Simulation summary

NiTe [P6$_{3}$/mmc] (lattice parameters set to PdTe values) was studied in HSE06, where its net magnetic moment μ equals 0.9 μB/atom.